{"compound": "Hg5Te4Se", "space_group": "P3m1, no. 156", "method": "r2SCAN+rVV10", "modulus of rigidity (G) [GPa]": 12, "Young's modulus of elasticity [GPa]": 33}
{"compound": "BiIn2Te3", "space_group": "Immm, no. 71", "method": "r2SCAN+rVV10", "formation energy from the elements [eV per atom]": -0.31}
{"compound": "(01-12)-oriented HfNi6Si4 surface", "space_group": "R-3m, no. 166", "system": "nonmagnetic calculation", "method": "DFT (PBEsol)", "work function φ [eV]": 4.45}
{"compound": "AcTe3", "space_group": "Cmcm, no. 63", "method": "rev-vdW-DF2", "magnetic moment [μ_B/atom]": 0.00}
{"compound": "Zn3BeSe4", "space_group": "I-42m, no. 121", "method": "HSE06 with spin-orbit coupling", "minimum direct gap minus fundamental gap from HSE06 with spin-orbit coupling [eV]": 0.00, "E_g(HSE06) − E_g(HSE06+SOC) [eV]": 0.14}
{"compound": "LaBiOSe2", "space_group": "P4/nmm, no. 129", "method": "r2SCAN+D4", "density ρ [g/cc]": 6.93, "E_hull (compound itself excluded from the hull) [meV atom⁻¹]": -5}
{"compound": "(0001)-oriented Mg2Ni3P surface", "space_group": "R-3m, no. 166", "method": "DFT (r2SCAN)", "r²SCAN ΔE_ads(H) [eV]": -0.77, "r²SCAN ΔE_ads(S) [eV]": -2.569, "hydrogen adsorption energy minus sulfur adsorption energy with the r2SCAN meta-GGA functional [eV]": 1.80}
{"compound": "chalcopyrite CdGeP2", "space_group": "I-42d, no. 122", "method": "DFT (r2SCAN)", "density ρ [g/cc]": 4.56, "E_hull (compound itself excluded from the hull) [meV atom⁻¹]": -18, "atomization energy per atom [eV per atom]": 3.10, "lab value": "density 4.48 g/cm³ (chalcopyrite)"}
{"compound": "Sc8N7", "space_group": "Fm-3m, no. 225", "method": "DFT (r2SCAN)", "calculated bandgap [eV]": 0.00}
{"compound": "Ag2HgGeSe2S2", "space_group": "Pmn2_1, no. 31", "method": "hybrid DFT (HSE06)", "cell volume per atom [A^3/atom]": 25.1}
{"compound": "(116)-oriented CaHg3Sn surface", "space_group": "I4mm, no. 107", "method": "DFT (r2SCAN)", "remark": "perhaps lowered by a distortion", "E_surf [J/m^2]": 0.34}
{"compound": "GdBiTe3", "space_group": "R-3m, no. 166", "method": "r2SCAN+rVV10", "modulus of rigidity (G) [GPa]": 16, "Young's modulus of elasticity [GPa]": 39}
{"compound": "HgSnS3", "space_group": "P2_1/m, no. 11", "method": "HSE06+D3", "calculated smallest direct band-gap energy E_g,dir [eV]": 1.34, "density ρ [g/cc]": 6.07, "E_hull (compound itself excluded from the hull) [meV atom⁻¹]": 37}
{"compound": "Ca2SnO4", "space_group": "Pbam", "method": "G₀W₀@r2SCAN", "calculated smallest vertical QP gap minus fundamental QP gap (G₀W₀ without e–h interaction) [eV]": 0.04}
{"compound": "(101)-oriented Sr3Pd2Cu surface", "space_group": "Pnma, no. 62", "method": "DFT (r2SCAN)", "E_surf [J/m^2]": 0.49}
{"compound": "Nb3Au2", "space_group": "I4/mmm, no. 139", "method": "r2SCAN+rVV10", "magnetic moment [μ_B/atom]": 0.00}